Calculated properties

Formula, Space group, Theory, Polycrystalline shear wave velocity [km s⁻¹], Elastic Debye temperature θ_D [K]
Ag1 Bi4 Pd8 Y3, I4/mmm, PET-MAD-S 1.6 (machine-learned potential), 1.386, 171.0
Pt4Al5In, Cm, PET-OMat-S (machine-learned potential), 2.482, 321.3
Mn6Fe3Co2Ni, Cm, MACE-MPA-0 (machine-learned potential), 3.417, 514.3
Cu3 Pd1 Ta6, Amm2, PET-MAD-S 1.6 (machine-learned potential), 1.875, 250.4
MgZnSn2P4O16, C2/m, MACE-MPA-0 (machine-learned potential), 3.526, 503.9
ordered CdSn0.5Ge0.5P1.5As0.5, P1, PET-OMat-S+D3(BJ) (machine-learned potential), 2.467, 282.6
In6 N1 P2 Ti6, C2/m, PET-OMAD-S (machine-learned potential), 2.705, 339.9
Au1 K3 O2 Rb2 Te1, P-4m2, DFT-PBEsol, 1.675, 177.6
Ag2 Au2 Cu1 Ni4, C2/m, EAM (force field), 1.562, 218.1
C4 Cr1 V5, Cm, PET-OMat-S (machine-learned potential), 4.742, 737.2
Sc3Cu3SeS5, P31m, MACE-MPA-0 (machine-learned potential), 2.846, 356.0
As3 Mg1 P1, Pc, DFT-PBEsol, 2.586, 305.0
Co1 Ni1 Si2 V2, R-3m, DFT-PBEsol, 3.237, 456.6
Ba7 O1 Sb4, C2/m, DFT-PBEsol, 1.525, 147.2
Mo4 Nb1 Ta4, Imm2, SevenNet-l3i5 (machine-learned potential), 1.795, 235.0
Al1 Au3 Cu1 Ga3 Zr4, R3m, DFT-PBEsol, 2.480, 306.9
Ga1 Lu1 Ni1 Sc1, I4/mmm, SevenNet-0 (machine-learned potential), 1.569, 199.7
Br4 K2 Sn1, C2/m, DFT-PBEsol, 1.414, 144.3
Au4 Nb1 Ta2 Zr3, Amm2, PET-MAD-S 1.6 (machine-learned potential), 1.871, 234.6
Ba4SO3, P-43m, DFT (r2SCAN), 0.975, 107.2
Ni6AgBi, P4/mmm, DFT (r2SCAN), 2.363, 336.6
S3 Sc6 Se2 Te1, C2, PET-OMAD-S (machine-learned potential), 3.215, 398.4
Co3 Mo1 Ni4, I4/mmm, DFT-PBEsol, 3.442, 516.2
ordered SrMo0.5W0.5O4, I-4m2, MACE-MPA-0 (machine-learned potential), 2.110, 271.4
ordered Hf2.5Zr0.5O, C2, MACE-MPA-0 (machine-learned potential), 2.256, 291.5
Pt1 S1 Si1, Pca2_1, DFT-PBEsol, 3.177, 417.9
Co3 Ni1 Si4 Yb2, C222, MACE-MPA-0 (machine-learned potential), 2.881, 387.8
ordered Ba0.25Sr0.5Ca0.25S, Cmmm, WC, 2.991, 329.5
Ag1 As4 Cu1 Na10, P2/m, PET-OMat-S (machine-learned potential), 1.977, 228.5
Hg2 Ir3 Mo2 Ni1, I4mm, PET-OMat-S (machine-learned potential), 2.127, 282.3
Ta6Mo3W2Co, Immm, DFT (r2SCAN), 2.572, 338.1
Mg2Hf2SbAs, Cmcm, DFT (r2SCAN), 2.389, 284.3